Simulation summary

DFT-PBEsol predicts that In2GaAlO6 (R-3) has an electron band mass of 0.23 m₀. DFT (r2SCAN) predicts that tetragonal Pb₃Sn₂SeTe₄ (I4mm) (remark: doubtful: the gap is so narrow that the bands may be inverted) has an electron band mass of 0.19 m₀. DFT-PBEsol predicts that orthorhombic Cs₃KAg₄Ti₂Te₈ (Amm2) (remark: doubtful) has an electron band mass of 1.29 m₀. DFT-PBE predicts that Ba4SnPbO8 (Cmmm) has an electron band mass of 0.46 m₀. DFT-PBEsol predicts that monoclinic AlGa₇P₂As₆ (Cm) has an electron band mass of 0.06 m₀. DFT-PBE gives tetragonal Mg₂CdPbF₈ (I4/mmm) (remark: doubtful) an electron band mass of 1.97 m₀. rev-vdW-DF2 gives monoclinic Ge₂Sb₄SeTe₇ (Cm) (remark: doubtful: the gap is so narrow that the bands may be inverted) an electron band mass of 0.16 m₀. DFT-PBE gives a sheet of WTeS (C2/m) (2 layers) an electron band mass of 0.55 m₀. DFT (LDA) predicts that tetragonal PbSnO₂ (P4mm) has an electron band mass of 0.23 m₀. DFT-PBE gives K2Pd3Te4 (Fddd) an electron band mass of 0.46 m₀. r²SCAN+rVV10 predicts that monoclinic ordered MoS₁.₅Se₀.₅ (P2₁/m) (remark: doubtful) has an electron band mass of 0.63 m₀. r²SCAN+D3(BJ) gives monoclinic MgCdZn₂O₄ (Pm) an electron band mass of 0.21 m₀. DFT-PBEsol predicts that triclinic Ba₄Si₃GeO₁₂ (P1) has an electron band mass of 0.47 m₀. DFT-PBEsol predicts that monoclinic KTl₂Bi₃S₆ (C2/m) (remark: doubtful: it relaxed to a cell whose proportions differ from the given one's by over 8%) has an electron band mass of 0.20 m₀. DFT (r2SCAN) gives orthorhombic HfSiSn₂O₈ (Immm) an electron band mass of 0.31 m₀. DFT-PBEsol predicts that monoclinic CdZnW₂O₈ (P2) (remark: doubtful) has an electron band mass of 1.90 m₀.